First-principles data

crystal  symmetry  case  method  remark  result
Sn₂CuZr  P4/nmm  -  DFT (r2SCAN)  -  highest mode slope 3.7 cm-1/GPa; highest mode Gruneisen parameter 1.84; least Gruneisen parameter of modes from 50 cm-1 1.4; bulk modulus 100 GPa
GeAsP  P2₁  electron transport  HSE06 + spin-orbit coupling  -  highest power factor over relaxation time (300 K) 8.6 ×10¹⁰ W/(m K² s); highest power factor over relaxation time (600 K) 25 ×10¹⁰ W/(m K² s); highest power factor over relaxation time (900 K) 52 ×10¹⁰ W/(m K² s)
delafossite CuRhO2  R-3m  -  DFT (r2SCAN)  -  isochoric specific heat at 298 K 0.374 J/(g K)
K2NbF7  P21/c  -  DFT (r2SCAN)  -  rms displacement along one axis at 0 K (K) 0.063 Å; rms displacement along one axis at 0 K (Nb) 0.040 Å; rms displacement along one axis at 0 K (F) 0.073 Å
LiSiBO4  I-4  -  DFT (r2SCAN)  -  strongest infrared line 961 cm-1; strongest infrared line's intensity 2470 km/mol; total infrared intensity 5793 km/mol; highest polar longitudinal frequency 1182 cm-1
SrAl₂P₂O₈F₂  P2₁2₁2₁  -  DFT (r2SCAN)  -  largest longitudinal e 0.33 C/m²; largest longitudinal d 3.8 pC/N; largest shear d 19.4 pC/N; size of hydrostatic d 0.0 pC/N; largest longitudinal g 51.9 mV m/N; largest thickness coupling k2 0.6 %
Ba2Lu2O5  Ima2  -  DFT (r2SCAN)  -  elastic constant (C11) 148 GPa; elastic constant (C12) 78.6 GPa; elastic constant (C13) 65.2 GPa; elastic constant (C22) 167 GPa; elastic constant (C23) 60.0 GPa; elastic constant (C33) 162 GPa
ZrHfBa₂N₄  P4mm  -  DFT (r2SCAN)  -  highest polar longitudinal frequency 746 cm-1
ULi₄O₅  I4/m  p-type transport  HSE06 + spin-orbit coupling  -  highest power factor over relaxation time (300 K) 17 ×10¹⁰ W/(m K² s); highest power factor over relaxation time (600 K) 30 ×10¹⁰ W/(m K² s); highest power factor over relaxation time (900 K) 36 ×10¹⁰ W/(m K² s)
lutetium pyrosilicate  P4₃2₁2  electron transport  HSE06 + spin-orbit coupling  -  Seebeck coefficient at 600 K (doping 1e+18 per cm³) -482 μV/K; Seebeck coefficient at 600 K (doping 1e+19 per cm³) -287 μV/K; Seebeck coefficient at 600 K (doping 1e+20 per cm³) -116 μV/K
HfCu₂Sr₂S₅  C2/m  -  DFT (r2SCAN)  -  rms displacement at 298 K (Sr, a) 0.109 Å; rms displacement at 298 K (Sr, b) 0.087 Å; rms displacement at 298 K (Sr, c) 0.149 Å; rms displacement at 298 K (Cu, a) 0.109 Å; rms displacement at 298 K (Cu, b) 0.120 Å; rms displacement at 298 K (Cu, c) 0.107 Å
beta-BFO  -  -  r2SCAN+U  has imaginary modes  most imaginary phonon frequency -40 cm-1; highest phonon frequency 616 cm-1
ZnMgO₂  Pmc2₁  -  DFT (r2SCAN)  signs depend on the cell's orientation  second-harmonic coefficient (d33) 5.85 pm/V; second-harmonic coefficient (d31) -1.73 pm/V; second-harmonic coefficient (d32) -1.65 pm/V
Lu3ScO6  R-3  holes  r2SCAN + spin-orbit coupling  The holes are so heavy that they may hop rather than move in bands, which the calculation assumes  Seebeck coefficient at 300 K (doping 1e+18 per cm³) 744 μV/K; Seebeck coefficient at 300 K (doping 1e+19 per cm³) 546 μV/K; Seebeck coefficient at 300 K (doping 1e+20 per cm³) 350 μV/K; Seebeck coefficient at 300 K (doping 1e+21 per cm³) 164 μV/K
Bi₃AsS₆  Cmc2₁  -  DFT (r2SCAN)  signs depend on the cell's orientation  second-harmonic coefficient (d33) -139 pm/V; second-harmonic coefficient (d31) 51.8 pm/V; second-harmonic coefficient (d32) -15.2 pm/V
SrTeSe₂  Pm  -  r2SCAN and r2SCAN+rVV10  -  largest Pockels coefficient 67.9 pm/V; largest n3r 2971 pm/V; largest n3r over the permittivity along the field 98.2 pm/V